Simulation summary

With DFT (r2SCAN), we obtain for Ti2AlSiGe (Imm2) (at the lattice parameters of Hf2AlSiGe) a lowest optical-branch frequency at the BZ center (negative for an imaginary mode) of 84.54 cm⁻¹.
With r2SCAN+D3(BJ), we obtain for AuTeH (P-1) a lowest optical-branch frequency at the BZ center (negative for an imaginary mode) of 43.64 cm⁻¹.
Calculations on Ti4PAsBiSb (P2/m) with MACE-MPA-0 (machine-learned potential) yield a lowest optical-branch frequency at the BZ center (negative for an imaginary mode) of 60.73 cm⁻¹.
With DFT (PBEsol), we obtain for Rb2Sc2F4Br3Cl (I4mm) a lowest optical-branch frequency at the BZ center (negative for an imaginary mode) of 51.26 cm⁻¹, an orientationally averaged electronic relative permittivity εr,∞ of 2.986, a directionally averaged long-wavelength refractive index of 1.728 and a birefringence (ne − no) of 0.194.
With EAM (force field), we obtain for Pt3Ni2Au (P4/mmm) a lowest optical-branch frequency at the BZ center (negative for an imaginary mode) of 52.22 cm⁻¹.
With SevenNet-0 (machine-learned potential), we obtain for YCuP (P-6m2) a lowest optical-branch frequency at the BZ center (negative for an imaginary mode) of 67.00 cm⁻¹.
With hybrid DFT (HSE06), we obtain for VInAsF6 (P3) (at the lattice parameters of VInSbF6) (remark: doubtful: it relaxed to a cell whose proportions differ from the given one's by over 8%) a lowest optical-branch frequency at the BZ center (negative for an imaginary mode) of 79.42 cm⁻¹.
With DFT (r2SCAN), we obtain for In6GaAlSb8 (R3m) a lowest optical-branch frequency at the BZ center (negative for an imaginary mode) of 19.70 cm⁻¹, a κl,avg (300 K) of 10.43 W/(m·K), a lattice thermal conductivity κ⊥ (normal to c) at room temperature of 11.37 W/(m·K), a κL along the c axis at room temperature of 8.545 W/(m·K) and an average lattice thermal conductivity of the isotopically pure crystal at room temperature of 10.50 W/(m·K).
Calculations on Hg2Cd3S4Se (R3m) (+3% biaxial strain in the (0001) plane) with Stillinger-Weber (force field) yield a lowest optical-branch frequency at the BZ center (negative for an imaginary mode) of 38.38 cm⁻¹.
Calculations on HfMoSi2C4 (P3m1) with SevenNet-0 (machine-learned potential) yield a lowest optical-branch frequency at the BZ center (negative for an imaginary mode) of 52.43 cm⁻¹.
With PET-MAD-S 1.6 (machine-learned potential), we obtain for Ti6Cd2Cu (Fmmm) (ε_[010] = +2.25%, uniaxial) a lowest optical-branch frequency at the BZ center (negative for an imaginary mode) of 82.16 cm⁻¹.
With DFT (PBEsol), we obtain for Rb2BeO2 (I4/mmm) a lowest optical-branch frequency at the BZ center (negative for an imaginary mode) of 58.93 cm⁻¹, an orientationally averaged electronic relative permittivity εr,∞ of 2.715, a directionally averaged long-wavelength refractive index of 1.648 and a birefringence (ne − no) of 0.023.